First-principles data

crystal; space group; case; theory; remark; E_surf [J/m²]
trigonal ordered Zr₀.₅Ti₁.₅CS; #156; (112̄0) surface plane, 4.8 Å film; HSE; doubtful: it includes the strain energy of another functional's geometry; 2.29
tetragonal Ag₂Ca₃; #127; (100) surface plane, 12.0 Å film; DFT-LDA; doubtful: it includes the strain energy of another functional's geometry; 0.77
orthorhombic CuPtFe; #44; (100) surface plane, 6.7 Å film; PET-OMat-S (machine-learned potential); -; 1.96
trigonal VInCsCl₆; #149; (112̄0) surface plane, 9.8 Å film; r2SCAN+rVV10; "not the ground state; doubtful: the cell's symmetry or starting geometry may have kept it from a lower structure"; 0.42
rhombohedral SnCdO₃; #161; (112̄0) surface plane, 11.1 Å film; MACE-MPA-0 (machine-learned potential); -; 1.04
TiWO3; C2/m; (100) surface, 5.2 Å film; SCAN+rVV10; doubtful: it includes the strain energy of another functional's geometry; 1.52
hexagonal V₄C₂PS; #187; (112̄0) surface plane, 6.1 Å film; DFT-LDA; doubtful: it includes the strain energy of another functional's geometry; 2.73
orthorhombic In₃Ru; #62; (100) surface plane, 3.6 Å film; HISS; doubtful: it includes the strain energy of another functional's geometry; 0.91
monoclinic SnGaAu₃; #11; (010) surface plane, 8.4 Å film; MACE-MPA-0 (machine-learned potential); -; 0.58
hexagonal Rh₃Ru₄; #176; (0001) surface plane, 6.4 Å film; PET-OMat-S (machine-learned potential); -; 2.41
tetragonal ZnFeTa₄; #124; (101) surface plane, 3.9 Å film; PET-OMat-S (machine-learned potential); -; 2.31
tetragonal In₂PdPtBa; #129; (100) surface plane, 4.7 Å film; GGA-PBEsol; -; 0.73
monoclinic AlGa₂AsSe₃; #8; (010) surface plane, 7.7 Å film; r2SCAN+D3(BJ)-ATM; doubtful: the cells may differ in a second way, such as a distortion that only some of them made, so their differences needn't come from the stated change; 0.54
tetragonal Au₈V; #139; (001) surface plane, 6.0 Å film; HSE; "not the ground state; doubtful: it includes the strain energy of another functional's geometry"; 1.03
rhombohedral TlKI₂; #166; (112̄0) surface plane, 4.9 Å film; GGA-PBEsol; -; 0.13
monoclinic GaAgCa₂N; #11; (010) surface plane, 5.4 Å film; BEEF-vdW; doubtful: it includes the strain energy of another functional's geometry; 0.90